DFT results

Crystal; Symmetry; Theory; Result
Au2 Bi1 Pd3; Cmmm; DFT-r2SCAN; "number of electrons in occupied 6p states per Bi atom 3.0; barycentre of the filled part of the Bi 6p band referenced to the Fermi energy -4.52 eV"
K3FeOs2O9; P-3m1; r2SCAN+U; "number of electrons in occupied 2p states per O atom 4.9; barycentre of the filled part of the O 2p band referenced to the Fermi energy -4.01 eV"
ErU2O2S3; I4/mmm; DFT-r2SCAN; "number of electrons in occupied 5d states per Er atom 1.5; barycentre of the filled part of the Er 5d band referenced to the Fermi energy -4.12 eV; number of electrons in occupied 6d states per U atom 1.5; barycentre of the filled part of the U 6d band referenced to the Fermi energy -5.15 eV; number of electrons in occupied 5f states per U atom 2.9; barycentre of the filled part of the U 5f band referenced to the Fermi energy -0.92 eV"
C24H20Cd2Cl2N12O2; P-1; r2SCAN+rVV10; "number of electrons in occupied 2p states per N atom 3.4; VBM-referenced center of mass of the occupied N 2p partial DOS -4.41 eV; number of electrons in occupied 1s states per H atom 0.6; VBM-referenced center of mass of the occupied H 1s partial DOS -6.18 eV; number of electrons in occupied 3p states per Cl atom 5.7; VBM-referenced center of mass of the occupied Cl 3p partial DOS -1.38 eV"
Cl5 Mn1 Sr1; C2/c; r2SCAN+U+rVV10; "number of electrons in occupied 3d states per Mn atom 5.1; VBM-referenced center of mass of the occupied Mn 3d partial DOS -3.46 eV; number of electrons in occupied 3p states per Cl atom 5.6; VBM-referenced center of mass of the occupied Cl 3p partial DOS -1.78 eV"
Cu2C4N2H4SI2; P-1; r2SCAN+rVV10; "number of electrons in occupied 1s states per H atom 0.6; VBM-referenced center of mass of the occupied H 1s partial DOS -7.83 eV; number of electrons in occupied 3p states per S atom 4.4; VBM-referenced center of mass of the occupied S 3p partial DOS -3.71 eV; number of electrons in occupied 5p states per I atom 5.5; VBM-referenced center of mass of the occupied I 5p partial DOS -2.47 eV"
Y2Ni3ZnGa4; P-4m2; DFT-r2SCAN; "number of electrons in occupied 4d states per Y atom 2.1; barycentre of the filled part of the Y 4d band referenced to the Fermi energy -2.41 eV; number of electrons in occupied 3d states per Ni atom 8.9; barycentre of the filled part of the Ni 3d band referenced to the Fermi energy -1.80 eV; number of electrons in occupied 3d states per Zn atom 9.9; barycentre of the filled part of the Zn 3d band referenced to the Fermi energy -7.53 eV"
La4B4Br5; C2/m; r2SCAN+rVV10; "number of electrons in occupied 4p states per Br atom 5.3; barycentre of the filled part of the Br 4p band referenced to the Fermi energy -5.23 eV"